Simulation summary

* CaLa2MoO6 (P21/c), (10-1) surface, ending in O over O and O, from the bulk band edges: r2SCAN+U electron affinity 2.23 eV